Calculated properties

Task: estimate the HISS + one-dimensional multiphonon theory with HSE06 coupling result for a Si interstitial (Si_i) in zincblende SiC (net spin 1 μB at charge +1 and 0 μB at charge 0) (remark: one charge is never the lowest (negative U); from an extrapolated curve; other routes probably dominate; such values missed their lab check badly, and real capture can be far faster).
Answer: direct nonradiative multiphonon hole capture cross section at T = 300 K, initial charge state 0 2.7e-24 cm²

Q: What does DD-r²SCAN + one-dimensional multiphonon theory with HSE06 coupling give for an Ir-for-Ga substitution (Ir_Ga) in GaAs (net spin 1 μB at charge +1 and 2 μB at charge 0) (remark: the spin is unsure; from an extrapolated curve; other routes probably dominate; such values missed their lab check badly, and real capture can be far faster)?
A: The direct nonradiative multiphonon hole capture cross section at T = 300 K, initial charge state 0 is 1e-18 cm².

Q: What does DD-r²SCAN + one-dimensional multiphonon theory with HSE06 coupling give for a Li-for-Ga substitution complexed with a vacancy on the O sublattice (Li_Ga–V_O) in beta-Ga2O3 (C2/m, no. 12) (on the Ga site with 6 O neighbours at a mean 2.00 Å and the O site with 3 Ga neighbours at a mean 1.87 Å, net spin 1 μB at charge -1 and 0 μB at charge -2, in a metastable form at charge -1) (remark: one charge is never the lowest (negative U); the host also self-traps holes; other routes probably dominate; such values missed their lab check badly, and real capture can be far faster)?
A: The direct nonradiative multiphonon hole capture cross section at T = 300 K, initial charge state -2 is 1.8e-22 cm².

Task: estimate the HSE06 + one-dimensional multiphonon theory result for a Sb-for-La substitution (Sb_La) in hexagonal La2O3 (P-3m1, no. 164) (net spin 1 μB at charge +1 and 0 μB at charge 0) (remark: one charge is never the lowest (negative U); the host also self-traps holes; depends on where the coupling is taken; such values missed their lab check badly, and real capture can be far faster).
Answer: direct nonradiative multiphonon hole capture cross section at T = 300 K, initial charge state 0 1e-15 cm², direct nonradiative multiphonon hole capture cross section at T = 150 K, initial charge state 0 5.7e-16 cm², direct nonradiative multiphonon hole capture cross section at T = 450 K, initial charge state 0 1.8e-15 cm², direct multiphonon hole capture coefficient at 300 K for the defect in charge state 0 8.1e-09 cm³/s and thermal activation energy of σp near 300 K, hole capture by the defect in charge state 0 0.03 eV